Mg3HfNi8 [Cm], neutral Ni vacancy (site 2 of 4), 36-atom cell, from the pure elements by PET-OMat-S (machine-learned potential) → ΔE_f 1.50 eV
ordered Cd0.5Zn0.5S [Pmm2], neutral cadmium vacancy defect (site 2 of 2), 24-atom cell, from the pure elements by MACE-MPA-0 (machine-learned potential) → ΔE_f 3.22 eV
La2Pd5Zn2 [P4/mmm], neutral zinc vacancy defect, 36-atom cell, from the pure elements by PBEsol (remark: doubtful) → ΔE_f 1.25 eV
Cs2ZnS2 [Ibam], neutral O interstitial, 30-atom cell, from the pure elements by PBEsol → ΔE_f -1.06 eV